Simulation summary

DFT (r2SCAN) run on B₂C₂Ti₃ in No. 166 finished: density = 4.74 g/cm³, energy above competing phases = 10 meV/atom, cohesive energy = 6.98 eV/atom, states at Fermi level = 0.13 per eV per atom
DFT (PBEsol) run on hübnerite (MnO₄W) finished: mean linear thermal expansion at 300 K in the full quasi-harmonic approximation by PBEsol = 9.0 10⁻⁶/K, share of the other modes' expansion at 300 K that stiffening modes cancel, by PBEsol = 0.0 %, thermal pressure coefficient from 300 to 1000 K by PBEsol = 3.72 MPa/K [experiment: linear thermal expansion coefficient 7.7 10⁻⁶/K]